Computed values

| Compound | Case | Theory | Shortest bond length between an In atom of the adsorbate and an Pd atom of the surface [angstrom] |
|---|---|---|---|
| InMe3 adsorbed on bare Pd(111) | coverage 0.95 per nm², reacted: split into InCH3 (on Pd) and 2 × CH3 (on Pd), 2 In-C bonds opened | rev-vdW-DF2 | 2.60 |